First-principles data

| formula | symmetry | system | theory | spin population summed over all C atoms [electrons] | spin population summed over all Mg atoms [electrons] | spin population summed over all N atoms [electrons] | spin population summed over all Si atoms [electrons] |
|---|---|---|---|---|---|---|---|
| 4H-SiC | P63mc, no. 186 | defect pair of Mg replacing Si and N replacing C, 4H phase, S = 1/2 center at the C h site and Si k site, net charge 0 e, local symmetry close to C1 | DD-PBE0 on HSE06 geometries | 0.90 | 0.05 | 0.01 | 0.04 |